Simulation summary

- SbI4 (space group P-43m), (211) surface: r2SCAN+rVV10 (remark: perhaps lowered by a distortion) specific surface energy 0.10 J/m2
- silicon dioxide (space group C2/c), temperature: 300: Boltzmann equation in PET-MAD, on a structure that the potential relaxed and DFT didn't proportion of lattice thermal conductivity due to interband phonon tunnelling at 300 K (Boltzmann transport, machine-learned interatomic potential) 15.00 %, fraction of the scattering of heat-carrying phonons arising from four-phonon (4ph) processes at 300 K in a Boltzmann transport calculation with a machine learning interatomic potential (MLIP) 10.0 %, phonon mean free path at which the normalized cumulative κL reaches 0.5 (BTE with an MLFF, T = 300 K) 36.7 nm, κph(300 K) along a from Boltzmann transport with a machine-learned force field 5.18 W m-1 K-1, lattice contribution to the thermal conductivity along b at 300 K (Boltzmann transport, ML interatomic potential) 4.67 W m-1 K-1, c-axis κ_lat at 300 K from Boltzmann transport with a machine-learned force field 7.34 W m-1 K-1; vs observed: SiO2 (phase not stated): thermal conductivity = 10.4 W/(m K) (single crystal, along c, 300 K); SiO2 (α-quartz, P3121): thermal conductivity = 7.5 W/(m K) (in the basal plane, 250 K)
- FeNi5 (space group Cmmm): r²SCAN calculated density 9.01 g/cm³, ΔE vs. competing phases 3 meV/atom, atomisation energy per atom 4.74 eV per atom, D(EF) 0.61 per eV per atom
- Li2PdH6 (space group Fm-3m): r2SCAN+rVV10 modulus of rigidity 26 GPa, tensile modulus 61 GPa
- Cu2TiTe3 (space group Imm2), temperature: 600, bands: hse06, carriers: holes, doping: 19: perturbation theory (r2SCAN) high-frequency dielectric constant used as input to AMSET 11.3
- SrHg3Ti4O12 (space group Im-3), (321) surface: r²SCAN (remark: perhaps lowered by a distortion) specific surface energy 1.11 J/m2
- TlYTe4(114) surface (space group P4/nmm): r2SCAN+rVV10 specific surface energy 0.40 J/m2
- Cs2Rb2KTlCd2Ga2Se8 (space group P21), temperature: 300: r²SCAN phonon thermal conductivity along the c axis at 300 K from r2SCAN Boltzmann transport calculations 0.21 W m-1 K-1
- monoclinic trinickel tetraselenide: r²SCAN ΔHf -0.33 eV per atom
- BiCu4Ti2TaO12 (space group P1): r2SCAN+U theoretical bandgap 1.57 eV
- Be2NiO3 (space group P42/mmc): DD-RSH-CAM theoretical bandgap 7.31 eV
- Ag2CuSbTe4(102) surface (space group I-42m): r2SCAN+rVV10 specific surface energy 0.34 J/m2
- Ge4SiS6 (space group Cc), (201) surface: r2SCAN+rVV10 (remark: may be polar) specific surface energy 0.24 J/m2
- ZnBeS2 (space group R3m): Boltzmann equation in the hybrid HSE06 relative coherence contribution to the lattice thermal conductivity at 300 K (BTE, HSE06) 0.37 %, lattice thermal conductivity anisotropy ratio κ_max/κ_min at 300 K (BTE, HSE06) 1.25, smallest principal value of the HSE06 BTE lattice thermal conductivity tensor at 300 K 22.39 W m-1 K-1, mode-averaged relative phonon linewidth ⟨Γ/ω⟩ (HSE06 + BTE, 300 K) 0.76 %, orientation-averaged phonon thermal conductivity at 300 K calculated with the HSE06 hybrid functional 26.08 W m-1 K-1
- ZnGa2GeP4(102) surface (space group I-42m): r²SCAN ionization potential (IP) 5.49 eV
- OsIr3Al4(100) surface (space group P4/mmm): r²SCAN specific surface energy 3.07 J/m2